crystal & symmetry & system & functional & remark & result \\
\hline
tetragonal MgGa$_{6}$Al & P4/mmm & - & DFT (r2SCAN) & - & density of states within about 0.4 eV of the Fermi energy 0.350 states/eV per atom \\
monoclinic Sr$_{2}$MgPt$_{2}$Sn$_{3}$ & Cm & - & hybrid DFT (HSE06) & - & density of states within about 0.4 eV of the Fermi energy 0.322 states/eV per atom \\
orthorhombic Ir$_{2}$Si & Pnma & platinum substituting for iridium (Pt$_\text{Ir}$) (site 1 of 2), 1 in 16 & MS0 & - & density of states within about 0.4 eV of the Fermi energy 0.481 states/eV per atom \\
A15 Cr$_{3}$Rh & - & platinum substituting for rhodium (Pt$_\text{Rh}$), 1 in 8 & DFT-PBEsol & - & density of states within about 0.4 eV of the Fermi energy 1.408 states/eV per atom \\
tetragonal Y$_{2}$Pd$_{9}$Te & P4/mmm & - & DFT (r2SCAN) & - & density of states within about 0.4 eV of the Fermi energy 0.476 states/eV per atom \\
HfTaNb4N6 & P-6m2 & - & DFT-PBEsol & - & density of states within about 0.4 eV of the Fermi energy 0.241 states/eV per atom \\
tetragonal CaMg$_{5}$Sc$_{4}$ & P4/mmm & neutral scandium-on-magnesium antisite defect (Sc$_\text{Mg}$) (site 1 of 3), 40-atom cell & r²SCAN+D3(BJ)-ATM & - & density of states within about 0.4 eV of the Fermi energy 1.021 states/eV per atom \\
orthorhombic IrIn$_{3}$ & Cmcm & tin substituting for indium (Sn$_\text{In}$) (3-fold site), 1 in 18 & r²SCAN+SOC & - & density of states within about 0.4 eV of the Fermi energy 0.365 states/eV per atom \\
Rh5InAl4 & P4/mmm & Zn substituting for Al (site 1 of 2), 1 in 16 & r²SCAN+SOC & - & density of states within about 0.4 eV of the Fermi energy 0.242 states/eV per atom \\
tetragonal Rh2NiInB & P4/mmm, #123 & - & TM & doubtful: the average over energy may be far from the value at the Fermi level itself, and can even change the other way & density of states within about 0.4 eV of the Fermi energy 0.390 states/eV per atom \\
monoclinic Sn$_{3}$Si$_{4}$C$_{3}$ & Cm & - & LAK & - & density of states within about 0.4 eV of the Fermi energy 0.152 states/eV per atom \\
La2Ni2Au & Cmmm & Ba substituting for La, 25% Ba & DFT-PBEsol & - & density of states within about 0.4 eV of the Fermi energy 0.738 states/eV per atom \\
trigonal V$_{2}$W$_{3}$CN$_{4}$ & P3m1 & - & r²SCAN+SOC & - & density of states within about 0.4 eV of the Fermi energy 0.364 states/eV per atom \\
tetragonal CrTi$_{3}$C$_{2}$N$_{2}$ & P4mm & neutral vacant carbon site (Va$_\text{C}$) (next to 1 Cr and 5 Ti), 32-atom cell & hybrid DFT (HSE06) & - & density of states within about 0.4 eV of the Fermi energy 0.182 states/eV per atom; spin polarization around the Fermi energy -17.21 %; net spin magnetic moment per cell 0.101 Bohr magnetons; largest atomic spin magnetic moment 2.651 Bohr magnetons \\
Cu2Ta3NbSb6 & Fmm2 & - & WC & - & density of states within about 0.4 eV of the Fermi energy 0.544 states/eV per atom \\
orthorhombic TaW$_{3}$Mo$_{4}$ & Pmmm & - & rev-vdW-DF2 & - & density of states within about 0.4 eV of the Fermi energy 0.477 states/eV per atom \\
rhombohedral Pd$_{2}$AuSn$_{4}$ & R$\bar{3}$m & neutral vacant tin site (Va$_\text{Sn}$) (6-fold site), 28-atom cell & rev-vdW-DF2 & - & density of states within about 0.4 eV of the Fermi energy 0.381 states/eV per atom \\
rhombohedral LaYGeSe & R3m & - & DFT-PBEsol & - & density of states within about 0.4 eV of the Fermi energy 0.358 states/eV per atom \\
rhombohedral Li$_{8}$IrO$_{6}$ & R$\bar{3}$ & - & rev-vdW-DF2 & - & density of states within about 0.4 eV of the Fermi energy 0.337 states/eV per atom; spin polarization around the Fermi energy -41.65 %; largest atomic spin magnetic moment 0.630 Bohr magnetons \\
Zr2PS2 & R-3m & Cl substituting for S, 1 in 14 & r²SCAN+SOC & - & density of states within about 0.4 eV of the Fermi energy 0.325 states/eV per atom \\
hexagonal VB$_{2}$ & - & - & rev-vdW-DF2 & - & density of states within about 0.4 eV of the Fermi energy 0.399 states/eV per atom \\
rock-salt ScS & Fm$\bar{3}$m & oxygen substituting for sulfur (O$_\text{S}$), 1 in 16 & SOGGA & - & density of states within about 0.4 eV of the Fermi energy 0.517 states/eV per atom \\
orthorhombic MgZn$_{6}$Ga$_{2}$ & Immm & neutral gallium self-interstitial (Ga$_\text{i}$), 27-atom cell & vdW-DF-C09 & - & density of states within about 0.4 eV of the Fermi energy 0.287 states/eV per atom \\
cubic CaAg$_{4}$Bi & F$\bar{4}$3m & - & OFR2 & - & density of states within about 0.4 eV of the Fermi energy 0.342 states/eV per atom \\
trigonal Co$_{5}$Ni$_{3}$Ag$_{2}$ & P3m1 & rhodium substituting for cobalt (Rh$_\text{Co}$) (site 5 of 5), 20% Rh & rMS-RPBEl & - & density of states within about 0.4 eV of the Fermi energy 0.867 states/eV per atom; spin polarization around the Fermi energy -55.34 %; net spin magnetic moment per cell 10.02 Bohr magnetons; largest atomic spin magnetic moment 1.980 Bohr magnetons \\
tetragonal YTaCo$_{4}$B$_{4}$ & P4/mmm & neutral yttrium-on-cobalt antisite defect (Y$_\text{Co}$), 40-atom cell & HSE12s & - & density of states within about 0.4 eV of the Fermi energy 0.320 states/eV per atom \\
hexagonal ordered Ta$_{0.125}$Nb$_{0.875}$N & P$\bar{6}$m2 & - & hybrid DFT (HSE06) & - & density of states within about 0.4 eV of the Fermi energy 0.137 states/eV per atom; formation energy referenced to the P63/mmc phases of NbN and TaN -2.422 meV/atom \\
tetragonal HfNb$_{3}$Ag$_{4}$Ge$_{8}$ & I4mm & - & DFT-PBEsol & - & density of states within about 0.4 eV of the Fermi energy 0.297 states/eV per atom; formation energy referenced to the P4/nmm phases of HfAgGe$_{2}$ and NbAgGe$_{2}$ -1.031 meV/atom \\
monoclinic SrLa$_{2}$InN & P2/m & iron substituting for indium (Fe$_\text{In}$), 1 in 6 & DFT-PBEsol & - & density of states within about 0.4 eV of the Fermi energy 0.537 states/eV per atom \\
orthorhombic IrNiCu$_{2}$Al$_{4}$ & Cmm2 & neutral vacant nickel site (Va$_\text{Ni}$), 32-atom cell & DFT (r2SCAN) & - & density of states within about 0.4 eV of the Fermi energy 0.279 states/eV per atom \\
tetragonal Ru$_{2}$Al$_{3}$ & I4/mmm & bismuth substituting for ruthenium (Bi$_\text{Ru}$), 1 in 10 & DFT (r2SCAN) & doubtful: the average over energy may be far from the value at the Fermi level itself, and can even change the other way & density of states within about 0.4 eV of the Fermi energy 0.281 states/eV per atom \\
monoclinic HfMoPt$_{4}$Si$_{6}$ & Pm & gallium substituting for silicon (Ga$_\text{Si}$) (next to 2 Hf, 2 Mo and 2 Pt), 1 in 12 & DFT (r2SCAN) & - & density of states within about 0.4 eV of the Fermi energy 0.296 states/eV per atom \\